At the transition-state theory on rev-vdW-DF2//r2SCAN+rVV10 level, MoCl5 adsorbed on a full inhibitor layer of acetic acid (bound by AcOH + OH* → C2H3O2* + H2O; 3.4 per nm²) on non-crystalline SiO2 with 4.1 surface OH groups per square nanometer (supercell area of 1.45 nm²) (remark: not checked against measurements; one patch of a glass that a learned potential made; the slab has a lower form; with estimated vibrations) shows a kB T² d ln k_des/dT for molecular desorption at 400 °C of 0.93 eV, a base-10 logarithm of the rate constant for desorption of the intact molecule in s⁻¹ at 250 °C of 8.5, a base-10 logarithm of the rate constant for desorption of the intact molecule in s⁻¹ at 400 °C of 10.6 and a base-10 logarithm of the rate constant for desorption of the intact molecule in s⁻¹ at 550 °C of 11.8. At the r2SCAN+rVV10//rev-vdW-DF2 level, atomic H adsorbed on Si-terminated tetragonal MoSi2(112) precovered with 4.0 N(CH3)2 per nm² (1.24 nm² cell) (remark: the same calculation in rev-vdW-DF2 missed its lab check on clean surfaces) shows an E_form (ref. H2(g)) of -0.38 eV and an adsorption energy difference from the bare surface (positive if weaker) of 0.24 eV. According to ωB97M-V/C-PCM//B3LYP-D4, aqueous Si-N bond rupture in the Si(OSiH3)2(NH2)-NHSiH3 cluster model of Si oxynitride with H3PO4 as the etching species (associative attack at 1 molar etchant, with 3 more water molecules included explicitly) (remark: this method missed its lab check) has a Gibbs free energy of the product complex relative to the separated reactants at 25 °C of -23.0 kJ mol⁻¹. At the DD-r2SCAN level, the scandium-hydrogen pair (Sc_Hf–H_i) in m-hafnium oxide (spin-polarized, total moment 1 μB at charge state -1 and 0 μB at charge state -2) (remark: one charge is never the lowest (negative U); the pair isn't bound at some charges) shows a mass-weighted structural difference ΔQ = (Σ mi ΔR_i²)^½ between charge states -1 and -2 of 4.43 amu^½ Å and a maximum ionic displacement between the -1 and -2 charge states of 0.92 angstrom. At the PBEsol on HSE06 geometries level, manganese substituting for gallium (Mn_Ga) in IGZO (InGaZnO4) in P2/m (Ga and Zn ordered in rows, charge +1, spin 3/2, about Cs symmetry, nucleus: Mn with 5 O at 1.78 to 2.02 Å, part of the defect and with the most spin) shows a spin-up minus spin-down electron count in the atom's Voronoi cell of 2.642 electrons. According to DFT-r2SCAN, near-interfacial V_O in an amorphous ZrO2/Al2O3 bilayer, both layers amorphous (d = 0.1 Å from interface 1 into a-Al2O3, first shell 1 Al / 2 Zr) (remark: one site in one model; one charge is only metastable; the glass itself may hold the carrier; the defect moves or rebonds away from this site; a nearby site is lower; a lower state of another sort isn't counted; the same calculation in HSE06 missed its lab check) has a +1/0 CTL referenced to the VBM of amorphous ZrO2 of 4.76 eV. At the PBEsol (partly with r2SCAN force constants) + T-matrix level, bromine substituting for oxygen (Br_O) in α-alumina (net charge +1 e) (remark: not checked against measurements; the defect's scattering is probably a little low; a weak resonance can come from the cell's size) shows a resonant frequency of phonon–defect scattering of 3.7 THz. At the DFT-r2SCAN level, the carbon-carbon pair (C_i–C_i) in diamond cubic silicon in Fd-3m (charge -1, C2h symmetry, local vibrational mode: the 2nd highest of 5, shared by the defect's C and C) shows an E_kin(atom)/E_kin(mode) for the defect C farther from its nearest Si of 0.63, an E_kin(atom)/E_kin(mode) for the defect C closer to its nearest Si of 0.20, a fraction of the mode's kinetic energy on a Si atom 1.78 Å from the defect's C atom of 0.08, a fraction of the mode's kinetic energy on a Si atom 1.81 Å from the defect's C atom of 0.03, a fraction of the mode's kinetic energy on a Si atom 1.76 Å from the defect's C atom of 0.03 and a fraction of the mode's kinetic energy on a Si atom 1.79 Å from the defect's C atom of 0.03. At the optB88-vdW//rev-vdW-DF2 level, the reaction CH2N* → HCN* + H* on Ru(0001) (remark: not checked against measurements) shows an energy change of the surface reaction, each species adsorbed on its own of 0.24 eV. At the HSE06 on r2SCAN geometries level, an O atom (bonded to 2 In, 1 Ga and 1 Zn at 1.84 to 2.36 Å) in amorphous phase of In-Ga-Zn-O with 3:1:2 cation stoichiometry (sample 2, generated by quenching, no defect introduced) (remark: such values missed their lab check; a learned potential made the glass) shows a C_Q(¹⁷O) of 3.40 MHz. At the r2SCAN+rVV10 level, a shorted capacitor of wurtzite Al0.67Sc0.33N (0001) between Pt(111) electrodes (8 cation planes thick, ordered alloy with zigzag chains of the rarer cation, fcc Pt strained to fit the film, abrupt single-domain model, with Al in place of all the outermost cations at its top interface, polarized away from the top interface, planes counted from the interface that the polarization points away from) (remark: not checked against measurements) shows a Fermi-level density of states of cation layer 1 of 0.0067 per eV per cation, a Fermi-level density of states of cation layer 2 of 0.0034 per eV per cation, a Fermi-level density of states of cation layer 3 of 0.00050 per eV per cation, a Fermi-level density of states of cation layer 4 of 0.00012 per eV per cation, a Fermi-level density of states of cation layer 5 of 0.00034 per eV per cation and a Fermi-level density of states of cation layer 6 of 0.00082 per eV per cation. According to optB88-vdW//rev-vdW-DF2, H2 adsorbed on (111)-oriented, Ni/Si-terminated NiSi after prior adsorption of 5.2 H atoms per nm² (A = 1.16 nm²) (remark: the same calculation in rev-vdW-DF2 missed its lab check on clean surfaces; the search may have missed a lower arrangement of the layer; it binds differently on the clean surface) has an adsorption energy difference from the bare surface (positive if weaker) of 0.06 eV.